First-principles data

## surface-bound SiBrCH3 on silicon-terminated tetragonal MoSi2(112)
rev-vdW-DF2 results
remark: this method missed its lab check
energy of formation from CH4(g), SiH4(g), HBr(g) and H2(g): -1.42 eV

## H adatom on Mo(110) precovered with 2.7 CH2CHCH2 per nm², lateral cell area: 1.12 nm²
r2SCAN+rVV10//rev-vdW-DF2 results
remark: the same calculation in rev-vdW-DF2 missed its lab check on clean surfaces
E_form (ref. H2(g)): -0.82 eV
change in E_ads with respect to the pristine surface (positive = less strongly bound): -0.01 eV

## interstitial O in amorphous In-Ga-O with an In/Ga atomic ratio of 1/2, site hosting a peroxide anion at net defect charge 0, cation–O distances 1.95 Å (Ga) and 2.36 Å (In) for one atom, 1.91 Å (Ga) and 2.17 Å (In) for the other, electron chemical potential at the CBM, ½O2 reference state
DFT-r2SCAN results
remark: a learned potential made the glass; not checked against measurements, and a related check on crystals missed; a single hole may be bound too weakly; one site in one model; includes a lasting rearrangement of the glass
defect formation energy E^f[X^q] for q = -1: -0.13 eV

## BHF* on Rh(211)
RPBE//rev-vdW-DF2 results
remark: the same calculation in rev-vdW-DF2 missed its lab check; some starts fell apart, so it may be short-lived
E_f [BH3(g)/HF(g)/H2(g) reference]: -1.96 eV

## CHCCHC* on Ru(0001)
rev-vdW-DF2 results
remark: this method missed its lab check
E_f (vs. CH4(g), H2(g)): 3.69 eV

## RuO(OH) adsorbed on Al-terminated RuAl(100)
rev-vdW-DF2 results
remark: this method missed its lab check
formation energy referenced to solid Ru and gas-phase H2O and H2: -0.55 eV

## fluorine substituting for oxygen in amorphous indium gallium zinc oxide (In:Ga:Zn = 1:2:1), at an O site originally bonded to Ga at 1.83 Å, Zn at 1.91 Å, Ga at 1.97 Å, Fermi level at the conduction band minimum, against ½F2 and ½O2
HISS results
remark: a learned potential made the glass; not checked against measurements; one site in one model; may include the glass's own relaxation
defect formation energy E^f[X^q] for q = +1: -0.14 eV

## F on O's site in amorphous InGaZnO4, at an O site originally bonded to Ga at 1.86 Å, In at 2.17 Å, Zn at 2.18 Å, Zn at 2.19 Å, Fermi level at the conduction band minimum, against ½F2 and ½O2
DD-PBE0 results
remark: a learned potential made the glass; not checked against measurements; one site in one model
defect formation energy E^f[X^q] for q = +1: -0.49 eV
defect formation energy E^f[X^q] for q = -1: -0.11 eV

## CH3CH2C(O)CHCHCHCH adsorbed on Co(0001)
RPBE//rev-vdW-DF2 results
remark: the same calculation in rev-vdW-DF2 missed its lab check
E_f [CH4(g)/H2O(g)/H2(g) reference]: 9.03 eV

## H interstitial near the interface of SiO2 and Si0.5Ge0.5(001) strained to Si, 1.8 Å into the amorphous SiO2 from interface 1, bonded to 1 Si at charge +1, bonded to 1 Si at charge -1, Fermi level at the VBM of Si0.5Ge0.5, against H2 molecules
DFT-HSE06 results
remark: one site in one model; not checked against measurements
E^f (q = +1): 0.69 eV
E^f (q = 0): 0.46 eV
E^f (q = -1): 0.80 eV

## atomic H adsorbed on Ir(111) precovered with 16.5 Si per nm², 1.03 nm² cell
rev-vdW-DF2 results
remark: this method missed its lab check on clean surfaces; the layer has a lower arrangement that the search missed; the layer is metastable
E_form (ref. H2(g)): -0.59 eV
change in E_ads with respect to the pristine surface (positive = less strongly bound): -0.09 eV

## SiF adsorbed on Si-terminated IrSi(011) (axes b < a < c)
r2SCAN+rVV10//rev-vdW-DF2 results
remark: the same calculation in rev-vdW-DF2 missed its lab check
E_f [HF(g)/SiH4(g)/H2(g) reference]: -2.27 eV

## Cu(CH3CH(CH3)NC(CH3)NC(CH3)CH3)(ads) on Cu(111)
rev-vdW-DF2 results
remark: this method missed its lab check
formation energy w.r.t. Cu(s) + CH4(g) + NH3(g) + H2(g): 6.78 eV

## Cl interstitial in 2:2:1 (In:Ga:Zn) amorphous In-Ga-Zn oxide, at a site where it rests at charge -1 as a chloride ion, with Cl bonded to In at 2.60 Å, In at 2.61 Å, In at 2.65 Å, In at 2.86 Å, Fermi level at the conduction band minimum, against ½Cl2
HISS results
remark: a learned potential made the glass; not checked against measurements; one site in one model
defect formation energy E^f[X^q] for q = -1: -1.70 eV

## Al(CH3)F adsorbed on Al/Rh-terminated RhAl(110)
rev-vdW-DF2 results
remark: this method missed its lab check
formation energy w.r.t. Al(s) + CH4(g) + HF(g) + H2(g): -2.47 eV

## W (Im-3m), monovacancy
DFT-PBEsol results
remark: the same calculation in r2SCAN missed its lab check on diffusion in compounds, but not in pure metals
defect formation energy, ΔEf: 3.42 eV

## chain-C6 adsorbed on Si-terminated Mo3Si(110), chain-C6: a chain of bare carbon atoms
optB88-vdW//rev-vdW-DF2 results
remark: the same calculation in rev-vdW-DF2 missed its lab check
E_f (vs. CH4(g), H2(g)): 10.42 eV

## Nb(CH3)2 surface species on a NbSi2(10-12) slab with silicon termination
r2SCAN+rVV10//rev-vdW-DF2 results
remark: the same calculation in rev-vdW-DF2 missed its lab check; a bond is so stretched that an adsorbate may be little more than its pieces
formation energy referenced to solid Nb and gas-phase CH4 and H2: 0.47 eV

## an O vacancy near the interface of monoclinic HfO2(001) on amorphous SiO2, 0.7 Å into the monoclinic HfO2 from interface 1, at a site bonded to 2 Hf, Fermi level at the VBM of monoclinic HfO2, against O2 molecules
HISS results
remark: one site in one model; not checked against measurements
E^f (q = +2): -3.12 eV
E^f (q = +1): 1.35 eV
E^f (q = 0): 6.50 eV

## H interstitial close to the Si(001)/Al2O3 interface, 0.2 Å into the Si from interface 2, the lower (001) face of Si against Al2O3, bonded to 1 O at charge +1, bonded to 1 Si at charge -1, Fermi level at the VBM of Si, against H2 molecules
HISS results
remark: one site in one model; not checked against measurements
E^f (q = 0): 1.19 eV
E^f (q = -1): 1.40 eV

## AlCl2(ads) on Al3Sc(111) with Al/Sc termination
RPBE//rev-vdW-DF2 results
remark: the same calculation in rev-vdW-DF2 missed its lab check
formation energy referenced to solid Al and gas-phase HCl and H2: -2.71 eV

## atomic Ni adsorbed on Al/Ni-terminated NiAl(110) precovered with 2.1 I per nm², lateral cell area: 0.94 nm²
RPBE//rev-vdW-DF2 results
remark: the same calculation in rev-vdW-DF2 missed its lab check on clean surfaces
ΔEf (reference: Ni(s)): 0.53 eV
change in E_ads with respect to the pristine surface (positive = less strongly bound): -0.34 eV

## MoC (P-6m2), neutral missing molybdenum atom
RPBE on r2SCAN geometries results
remark: not checked against measurements
E_form vs. elemental bulk Mo: 5.59 eV

## Ti(CH3C(CH2)CH3)(CH3)Cl2 adsorbed on Al-terminated γ-TiAl(110)
RPBE//rev-vdW-DF2 results
remark: the same calculation in rev-vdW-DF2 missed its lab check; some starts fell apart, so it may be short-lived
formation energy w.r.t. Ti(s) + CH4(g) + HCl(g) + H2(g): 1.70 eV

## cyclo[CCCHCHCH] adsorbed on Si/Ti-terminated C54-TiSi2(131) (axes a < b < c)
r2SCAN+rVV10//rev-vdW-DF2 results
remark: the same calculation in rev-vdW-DF2 missed its lab check
E_f (vs. CH4(g), H2(g)): 5.20 eV

## O_i point defect near the interface of a-SiO2 on a-InGaZnO4, 3.0 Å into the amorphous InGaZnO4 from interface 2, bonded to 1 In + 1 O at charge +1, bonded to 3 In at charge -2, Fermi level at the VBM of amorphous InGaZnO4, against O2 molecules
HISS results
remark: one site in one model; not checked against measurements
E^f (q = -1): 4.16 eV

## CH3C(CH2)NCHC surface species on a NiSi2(111) slab with silicon termination
optB88-vdW//rev-vdW-DF2 results
remark: the same calculation in rev-vdW-DF2 missed its lab check
E_f [CH4(g)/NH3(g)/H2(g) reference]: 5.93 eV

## O interstitial in 2:1:3 (In:Ga:Zn) amorphous In-Ga-Zn oxide, at a site where it rests at charge 0 as a peroxide ion, with O bonded to Zn at 2.14 Å, In at 2.27 Å, In at 2.34 Å, and O bonded to Zn at 2.06 Å, Zn at 2.07 Å, Ga at 2.23 Å, Fermi level at the conduction band minimum, against ½O2
DD-PBE0 results
remark: a learned potential made the glass; not checked against measurements, and a related check on crystals missed; one site in one model; includes a lasting rearrangement of the glass
defect formation energy E^f[X^q] for q = -2: -0.99 eV

## Ta((CH3)3CN)(HN(CH3)2)(N(CH3)2)2(NH) adsorbed on N-terminated ε-TaN(10-11)
RPBE//rev-vdW-DF2 results
remark: the same calculation in rev-vdW-DF2 missed its lab check
formation energy w.r.t. Ta(s) + CH4(g) + NH3(g) + H2(g): 8.61 eV

## Pt(CH3)2Cp adsorbed on Si-terminated PtSi(011) (axes b < a < c)
RPBE//rev-vdW-DF2 results
remark: the same calculation in rev-vdW-DF2 missed its lab check
formation energy referenced to solid Pt and gas-phase CH4 and H2: 8.22 eV

## interstitial O in amorphous In-Zn oxide (In:Zn = 2:1), at a site where it rests at charge 0 as a peroxide ion, with O bonded to Zn at 1.96 Å, In at 2.20 Å, In at 2.56 Å, and O bonded to Zn at 2.03 Å, In at 2.23 Å, Fermi level at the conduction band minimum, against ½O2
DFT-r2SCAN results
remark: a learned potential made the glass; not checked against measurements, and a related check on crystals missed; one site in one model
defect formation energy E^f[X^q] for q = 0: 0.48 eV
defect formation energy E^f[X^q] for q = -2: -0.06 eV

## Cl interstitial in 5:1:3 (In:Ga:Zn) amorphous In-Ga-Zn oxide, at a site where it rests at charge -1 as a chloride ion, with Cl bonded to Zn at 2.24 Å, Zn at 2.62 Å, In at 2.64 Å, Fermi level at the conduction band minimum, against ½Cl2
HISS results
remark: a learned potential made the glass; not checked against measurements; one site in one model; includes a lasting rearrangement of the glass
defect formation energy E^f[X^q] for q = -1: -1.31 eV